C<sub>24</sub>H<sub>38</sub>Si<sub>2</sub> (P-1)
functional: r2SCAN+rVV10
elastic constant (C45): 1.2 GPa
elastic constant (C46): 1.8 GPa
elastic constant (C56): 1.2 GPa